r2SCAN+rVV10 run on V2O5 (vanadium pentoxide) (Pnma, no. 62) finished: in-plane me* = 2.5 m0, DOS effective mass md* of the conduction band = 5.0 m0, conduction-band effective DOS at 300 K = 2.8e+20 per cm³, ΔE to next CB = 0.00 eV, hole effective mass mp* = 4.5 m0, in-plane hole effective mass = 3.7 m0
r2SCAN+rVV10 run on C29H33BNO2P (P1, no. 1) finished: K/μ = 3.19, longitudinal wave velocity = 3.51 km s⁻¹, transverse acoustic velocity = 1.65 km s⁻¹, Debye velocity = 1.86 km s⁻¹, Debye characteristic temperature = 264 K, minimum lattice contribution to the thermal conductivity = 0.86 W/m-K
r2SCAN run on Sc6SbAs5 (C2/m, no. 12) (remark: metallic, and in good metals electrons carry most of the heat) finished: K/μ = 1.56, longitudinal wave velocity = 5.71 km s⁻¹, transverse acoustic velocity = 3.35 km s⁻¹, Debye velocity = 3.72 km s⁻¹, Debye characteristic temperature = 399 K, minimum lattice contribution to the thermal conductivity = 0.90 W/m-K
r2SCAN run on SrMg4Ga2 (Cmmm, no. 65) finished: mean net atomic charge of Sr from Bader analysis = 1.35 e, mean net atomic charge of Mg from Bader analysis = 0.81 e, mean net atomic charge of Ga from Bader analysis = -2.29 e
r2SCAN+rVV10 run on C10H11Cl4GaN2 (Cmc21) finished: splitting of the top two valence bands = 0.00 eV
r2SCAN run on Pd5Au2Te (I4/mmm, no. 139) finished: interband part of Im ε(ω) at a photon energy of 0.5 eV = 45, interband part of Im ε(ω) at a photon energy of 0.75 eV = 29, interband part of Im ε(ω) at a photon energy of 1 eV = 33, interband part of Im ε(ω) at a photon energy of 1.25 eV = 35, interband part of Im ε(ω) at a photon energy of 1.5 eV = 34, interband part of Im ε(ω) at a photon energy of 2 eV = 22
r2SCAN run on NiRh6Ga (C2/m, no. 12) finished: abs(CQ) for Ga = 3.21 MHz, maximum gallium nuclear quadrupole resonance (NQR) frequency = 1.65 MHz
r2SCAN run on ZrCu7Ga5 (Imm2, no. 44) finished: mean net atomic charge of Zr from Bader analysis = 1.56 e, mean net atomic charge of Cu from Bader analysis = -0.23 e, mean net atomic charge of Ga from Bader analysis = 0.01 e